Calculations on a neutral Zn-on-In antisite defect (Zn$_{In}$) in ordered Mg$_{2.5}$Zn$_{0.5}$In (#12) (simulation box of 32 atoms) with PBEsol yield a density of states within about 0.4 eV of the Fermi level of 0.384 states/eV per atom. With WC, we obtain for K$_2$Rb$_4$AsP (#12) (remark: doubtful: the gap is so narrow that the bands may be crossed or inverted) a calculated band gap of 0.04 eV.